{"formula": "YSc2S3", "sg": "P-3m1", "xc": "WC", "lowest optical phonon at the zone centre (negative if imaginary) [cm⁻¹]": 137.1}
{"formula": "Cu₂Hg₂Ga₂TeS₅", "sg": "P1", "xc": "r2SCAN", "lowest optical phonon at the zone centre (negative if imaginary) [cm⁻¹]": 31.78}
{"formula": "ZnSnSe", "sg": "P3m1", "case": "cell parameters taken from HgSnSe", "xc": "HISS", "density of states within about 0.2 eV of the Fermi level [states/eV per atom]": 0.098}
{"formula": "Be2SSe", "sg": "I-42d", "xc": "PET-OMAD-S+D3(BJ) (machine-learned potential)", "shear modulus (Hill average) [GPa]": 58.98, "Young's modulus (Hill average) [GPa]": 144.8, "elastic constant C11 [GPa]": 143.4, "elastic constant C12 [GPa]": 60.78, "elastic constant C13 [GPa]": 61.35, "elastic constant C33 [GPa]": 143.2}